{"compound": "AgCuSn2", "space_group": "P4/mmm", "method": "PET-MAD-S 1.6 (machine-learned potential)", "lowest zone-center optical phonon frequency (negative if imaginary) [cm^-1]": 17.13}
{"compound": "MgZrIrIn", "space_group": "F-43m", "system": "+1.5% biaxial strain in the (001) plane", "method": "r²SCAN", "lowest zone-center optical phonon frequency (negative if imaginary) [cm^-1]": 124.6}
{"compound": "Ta2VFeCo2", "space_group": "C2/m", "method": "MACE-MPA-0 (machine-learned potential)", "lowest zone-center optical phonon frequency (negative if imaginary) [cm^-1]": 88.45}
{"compound": "YTeBr", "space_group": "Pmmn", "system": "+2% biaxial strain in the (001) plane, other dimensions held", "method": "rVV10", "lowest zone-center optical phonon frequency (negative if imaginary) [cm^-1]": 47.31}